| crystal | system | theory | remark | enthalpy minus the summed enthalpies of the isolated reactants, all at 298 K [kJ mol⁻¹] |
|---|---|---|---|---|
| intermediate of the gas-phase ligand exchange Pt(CH3)2(cod) + SiH2Cl2 → PtH(CH3)(cod) + SiHCl2CH3 | singlet, whose only reacting bonds are the old Pt-C and the new Pt-H; cod: 1,5-cyclooctadiene | PW6B95-D3(BJ)//ωB97X-D3(BJ) | not checked against measurements | -14.1 |